DFT results

crystal, space group, system, functional, result
FeRhPdZn(110) surface, "F-43m, #216", 8.4 Å thick layer, HSE06, calculated energy gap 0.00 eV
SrIrCoB2(100) surface, "I-4m2, #119", 7.5 Å thick layer, HSE06, calculated energy gap 0.00 eV
Pd2ZnIn2, P4/mbm, -, HSE06, D(E) averaged from about 0.2 eV below to about 0.2 eV above EF 0.202 states/eV per atom
Pd2Ni(010) surface, "Immm, #71", 9.2 Å thick layer, r2SCAN+rVV10, D(E) averaged from about 0.2 eV below to about 0.2 eV above EF 1.069 states/eV per atom; spin polarisation in the vicinity of the Fermi level -67.51 %; largest local magnetic moment (spin contribution) 1.163 μB
MgAgInSe3, Cm, -, CAM-B3LYP, calculated energy gap 3.79 eV
RhNi3(111) surface, "Pm-3m, #221", 8.2 Å thick layer, HSE06, magnetic moment per atom 0.99 μB per atom
TaNbPt3S2Se8, "Cm, #8", -, MS0, D(E) averaged from about 0.4 eV below to about 0.4 eV above EF 0.312 states/eV per atom
SrZnAsF, "P4/nmm, #129", -, HSE06, calculated energy gap 1.54 eV